DFT results

Crystal & Functional & Remark & Average Fermi velocity [10⁵ m/s] \\
\hline
B2 AgCd & PW91 & doubtful & 14.63 \\